Simulation summary

According to HSE06, a substitutional manganese impurity at the gallium site neighboring a substitutional calcium impurity at the gallium site in wurtzite gallium(III) nitride (charge q = +1, electron spin 1, symmetry ≈ Cs) has a net spin on all the Ca atoms of 0.00 electrons, a net spin on all the Ga atoms of 0.09 electrons, a net spin on all the Mn atoms of 2.15 electrons and a net spin on all the N atoms of -0.25 electrons.